According to ωB97M-V//PBE0-D3(BJ), the gas-phase reaction Al(EtCp)Cl2 → Al(cyclo[C(CH2)CHCHCHCH])Cl2 + CH3 (remark: not checked against measurements) has a ΔHr(T = 298 K) of 340.2 kJ mol⁻¹.
According to optB88-vdW//PBE0-D3(BJ), the gas-phase reaction CH4 → CH3 + H has a ΔHr(T = 298 K) of 433.9 kJ mol⁻¹.
At the ωB97M-V//ωB97X-D3(BJ) level, the ligand-exchange pathway from NbCl₅ + AlH₃ to NbHCl₄ + AlH₂Cl in the gas phase (remark: not checked against measurements) shows a ΔHr(T = 298 K) of -69.5 kJ mol⁻¹, a ΔG of reaction at 100 °C and 1 bar of -80.1 kJ mol⁻¹, a ΔG of reaction at 200 °C and 1 bar of -83.1 kJ mol⁻¹, a ΔG of reaction at 300 °C and 1 bar of -86.2 kJ mol⁻¹ and a ΔG of reaction at 400 °C and 1 bar of -89.2 kJ mol⁻¹.
At the optB88-vdW//PBE0-D3(BJ) level, the gas-phase reaction PtO2 → PtO + O (remark: not checked against measurements) shows a ΔHr(T = 298 K) of 522.3 kJ mol⁻¹.
At the r2SCAN-D4//ωB97X-D3(BJ) level, the gas-phase oxidative addition of N₂H₄ to RhCl(CO) to form Rh(NH₂)₂Cl(CO) (remark: the same calculation in ωB97M-V missed its lab check on transition metals' reaction enthalpies) shows a ΔHr(T = 298 K) of -232.2 kJ mol⁻¹.
At the PBE0-D3(BJ) level, the gas-phase reaction GeH3(OiPr) → GeH3(OH) + propene (remark: not checked against measurements) shows a 298 K reaction enthalpy of 69.4 kJ mol⁻¹ and a reaction entropy ΔSr (298 K, 1 bar) of 169 J/(mol K).
At the CCSD(T)//PBE0-D3(BJ) level, the gas-phase reaction Ir(C5Me5)(C2H4)2 + NH3 → Ir(NH2)(C2H4)2 + C5Me5H (remark: not checked against measurements) shows a 298 K reaction enthalpy of 243.1 kJ mol⁻¹.
According to PBE0-D3(BJ), the gas-phase reaction W(OMe)6 + NH3 → W(NH2)(OMe)5 + MeOH (remark: not checked against measurements) has a 298 K reaction enthalpy of 44.6 kJ mol⁻¹ and a reaction entropy ΔSr (298 K, 1 bar) of 15 J/(mol K).
According to CCSD(T)//PBE0-D3(BJ), the gas-phase reaction TeI2 + NH3 → TeI(NH2) + HI (remark: not checked against measurements) has a 298 K reaction enthalpy of 81.9 kJ mol⁻¹.
According to PW6B95-D3(BJ)//ωB97X-D3(BJ), the gas-phase proton-transfer reaction RhCl₃ + HI → RhCl₂I + HCl (remark: the same calculation in ωB97M-V missed its lab check on transition metals' reaction enthalpies; a ground state's spin is unsure) has a ΔHr(T = 298 K) of -66.8 kJ mol⁻¹.
At the rev-vdW-DF2//PBE0-D3(BJ) level, the gas-phase reaction cyclo[CH(CH(CH3)2)CH2CH2CH(CH3)CH2CH2] → cyclo[CH(CH3)CH2CH2CH(CHCH3)CH2CH2] + CH3 (remark: not checked against measurements) shows a ΔHr(T = 298 K) of 347.6 kJ mol⁻¹.
According to ωB97M-V//ωB97X-D3(BJ), the gas-phase silylation reaction AlF₃ + SiH₄ → Al(SiH₃)F₂ + HF (remark: not checked against measurements) has a ΔHr(T = 298 K) of 165.7 kJ mol⁻¹, a ΔG of reaction at 100 °C and 1 bar of 156.8 kJ mol⁻¹, a ΔG of reaction at 200 °C and 1 bar of 154.5 kJ mol⁻¹, a ΔG of reaction at 300 °C and 1 bar of 152.1 kJ mol⁻¹ and a ΔG of reaction at 400 °C and 1 bar of 149.6 kJ mol⁻¹.
According to r2SCAN-D4//PBE0-D3(BJ), the gas-phase reaction Al(CH3CH(CH2)CH3)2(acac) → AlH(CH3CH(CH2)CH3)(acac) + CH3C(CH2)CH3 (acac: acetylacetonate) (remark: the same calculation in ωB97M-V missed its lab check) has a ΔHr(T = 298 K) of 106.6 kJ mol⁻¹.
According to rev-vdW-DF2//PBE0-D3(BJ), the gas-phase reaction CH3CH(CH3)NCHCH3 → CH3CHCH3 + CH3CHN (remark: not checked against measurements) has a ΔHr(T = 298 K) of 306.3 kJ mol⁻¹.
According to CCSD(T)//ωB97X-D3(BJ), the gas-phase proton-transfer reaction MoO₂Cl₂ + CH₃OH → MoO₂(CH₃O)Cl + HCl (remark: the same calculation in ωB97M-V missed its lab check on transition metals' reaction enthalpies) has a ΔHr(T = 298 K) of 5.2 kJ mol⁻¹.
According to PW6B95-D3(BJ)//ωB97X-D3(BJ), the gas-phase ligand exchange In(CH3)3 + BCl3 → In(CH3)2Cl + BCl2CH3 (remark: not checked against measurements) has a ΔHr(T = 298 K) of -105.0 kJ mol⁻¹.